| crystal | case | theory | remark | result |
|---|---|---|---|---|
| thermal ALD of HfSi from the precursor HfCl4 with SiHCl3 as second and H2 as third reactant on Si-terminated HfSi(210) (axes b < c < a) | doses: 10 Pa for 2 s then 100 Pa for 10 s then 100 Pa for 10 s, with 5 s purges | a mean-field microkinetic model on r²SCAN+rVV10//rev-vdW-DF2 (worse than guessing on published processes) | this model missed its lab check; some by-products' volatility is assumed; no growth of HfSi; that may be false, as this functional puts deposition too far uphill; the amount may depend on the film's assumed reach | net Hf gain per ALD cycle at a substrate temperature of 300 °C 0.00 atoms/nm²; net Si gain per ALD cycle at a substrate temperature of 300 °C 0.00 atoms/nm² |
| thermal ALD of HfN on Hf/N-terminated HfN(100) from HfCpCl3, then NH3, then H2 | doses: 10 Pa for 2 s then 100 Pa for 10 s then 100 Pa for 10 s, with 5 s purges | a mean-field microkinetic model on r²SCAN+rVV10//rev-vdW-DF2 (worse than guessing on published processes) | this model missed its lab check; the model lacks some of a nitride's states, so a lack of growth may be false; growth from the precursor alone may be false; the model has no sink for the precursor's carbon, so any that stays limits growth; no growth of HfN; that may be false, as this functional puts deposition too far uphill | net Hf gain per ALD cycle at a substrate temperature of 100 °C 0.00 atoms/nm²; net N gain per ALD cycle at a substrate temperature of 100 °C 0.00 atoms/nm²; net Hf gain per ALD cycle at a substrate temperature of 200 °C 0.00 atoms/nm²; net N gain per ALD cycle at a substrate temperature of 200 °C 0.00 atoms/nm²; net Hf gain per ALD cycle at a substrate temperature of 300 °C 0.00 atoms/nm²; net N gain per ALD cycle at a substrate temperature of 300 °C 0.00 atoms/nm² |